Simulation summary

HfPtSi (F-43m, no. 216)
functional: LAK
enthalpy of formation: -1.08 eV per atom

AlBN2 (P3m1, no. 156)
functional: SCAN
enthalpy of formation: -1.10 eV per atom

In3P2As (Cc, no. 9)
functional: DFT-PBE
remark: doubtful: it includes the strain energy of another functional's geometry
enthalpy of formation: -0.24 eV per atom

Y2Mn5Co12 (R-3m)
functional: DFT-PBE
enthalpy of formation: -0.03 eV per atom

Rb6ScAlO6 (Cm, no. 8)
functional: SevenNet-l3i5 (machine-learned potential)
enthalpy of formation: -1.96 eV per atom

BiSbSeTe2 (R3m, no. 160)
functional: PBE+D3(BJ)
enthalpy of formation: -0.24 eV per atom

Ga2Al4PAs5 (Cm, no. 8)
functional: WC
remark: doubtful: it includes the strain energy of another functional's geometry
enthalpy of formation: -0.41 eV per atom

Sr2TiNbO6 (P4/mmm, no. 123)
functional: r2SCAN+rVV10
remark: doubtful: it includes the strain energy of another functional's geometry
enthalpy of formation: -3.40 eV per atom